DFT results

| Formula | System | Method | Remark | Result |
|---|---|---|---|---|
| Ge-H scission by HF (aq., Ge(SiH₃)₂F-H cluster for SiGe) | 3 additional explicit water molecules, 1 M etchant, associative mechanism | PBE0-D3(BJ)/SMD//B3LYP-D4 | this method missed its lab check; in ωB97M-V/SMD it lies below a neighboring minimum, so is no barrier from that side | ΔG‡(TS1) vs. separated reactants (Ge–F formation + H transfer, 25 °C) 35.2 kJ mol⁻¹ |
| the aqueous cleavage of the Si-Si bond of SiH-Si across the dimer of a nine-atom cage cut from Si(100) and capped with H (a cluster model of silicon) by HF | 3 further explicit waters, etchant at 1 mol/L, direct path with no adduct | LC-ωPBE-D3(BJ)/SMD//B3LYP-D4 | this method missed its lab check; no saddle was found, so a constrained structure stands in for it | Gibbs energy of the first transition state relative to the separated reactants (Si-F forms, Si-Si breaks and 2 H transfers, 25 °C) 115.8 kJ/mol |